Simulation summary

Formula & Symmetry & Functional & Result \\
\hline
RbZnPO4 (rubidium zinc phosphate) & P2_1 & r2SCAN meta-GGA & density 3.81 g/cm³; energy above competing phases -64 meV/atom; cohesive energy 4.72 eV/atom \\
YCu2Al & Fm-3m & r2SCAN meta-GGA & density 6.09 g/cm³; energy above competing phases 53 meV/atom; cohesive energy 4.23 eV/atom; states at Fermi level 0.34 per eV per atom \\